In5GaTe8 [I-4], +3% uniaxial strain along [001], other dimensions held; r2SCAN; density of states within about 0.4 eV of the Fermi level: 0.309 states/eV per atom; energy relative to the unstrained cell: 3.635 meV/atom; uniaxial stress, positive in tension: 1.107 GPa